Computed values

| compound | system | theory | result |
|---|---|---|---|
| gaseous V(NCO)4⁺ | singlet, cation of: tetrakis(isocyanato)vanadium | ωB97X-D3(BJ) | V(center)–N(ligand) distance 1.749 Å; min ∠N-V-N 109 °; maximum N–V–N valence angle 110 ° |
| gas-phase reaction V(N(CH3)2)4 + N2H4 → V(N(CH3)2)3(NH2NH) + HN(CH3)2 | - | ωB97X-D3(BJ) | length of the new vanadium–nitrogen bond in the first reaction product 1.90 Å; V–N Mayer bond order in the first product (new bond) 1.28; Hirshfeld charge of V in the first product 0.40 e; H-N bond length in the second product (bond formed by the reaction) 1.01 Å; BO_Mayer(H–N) of the new bond in product 2 0.98 |